First-principles data

Within DFT-r2SCAN, Ni2Pt7Cu5W2 [I-42m] is found to have a DOS near EF (about ±0.4 eV) of 0.685 states/eV per atom.